Calculated properties

NaRb5S2Te (P4/mmm, tetragonal) by DFT (r2SCAN) → E_form -1.14 eV per atom
Sn5HgSe6 (C2/m) by PET-MAD-S 1.6 (machine-learned potential) → volume per atom 26.6 Å3/atom
PtNiGe (P4/nmm) by DFT-PBEsol → min. optical phonon freq. at Γ (imag. as negative) 73.19 cm-1, ρab (phonon-limited, 300 K) 10.68 μΩ cm, c-axis electron-phonon resistivity at 300 K 14.52 μΩ cm, λe-ph 0.112, electronic mean free path at T = 300 K 25.72 nm
CaZnO2 (P4/mmm) by DFT-PBEsol → min. optical phonon freq. at Γ (imag. as negative) -305.5 cm-1
N2TiY (C2/m, monoclinic) by vdW-DF3-opt1 → volume per atom 11.6 Å3/atom
AlLaPtSi2 (I4mm, tetragonal) by r²SCAN+D3(BJ)-ATM → volume per atom 18.9 Å3/atom
GeLi2RaSe4 (I-42m, tetragonal), +1.6% equibiaxial strain in (001) by DFT-PBEsol → strain-induced change in total energy 2.731 meV atom⁻¹, mean biaxial stress (tension positive) 1.043 GPa
BrS2Sb2ScSe2 (C2/m, monoclinic), uniaxial strain ∥ [010]: -1% by SevenNet-0+D3(BJ) (machine-learned potential) → volume per atom 23.6 Å3/atom
Pd2AgZn (P4/mmm) by DFT (r2SCAN) → room-temperature resistivity 2.8 μΩ cm
ZnCd3Zr4Bi4 (I4mm) by hybrid DFT (HSE06) → computed energy band gap 0.00 eV
silver aluminum disulfide (P3m1, trigonal) by r²SCAN-L → E_form -0.83 eV per atom
ordered Sc0.25In0.25Al0.5N (R-3m, rhombohedral) by v2-sregTM → average electron effective mass 0.53 mₑ